When the (10-10) surface of CaZn2F6 (space group P-31m) (ending in 2 F over Zn) is calculated with r2SCAN meta-GGA, the outer atoms move out from slab middle (F) is 0.04 Å.
We ran r2SCAN meta-GGA on the (110) face of zirconium monoarsenide (ZrAs) (space group Fm-3m) (top layer half a layer of ZrAs, then ZrAs) and found that its outer atoms move out from slab middle (Zr) is -0.36 Å and its outer atoms move out from slab middle (As) is 0.13 Å.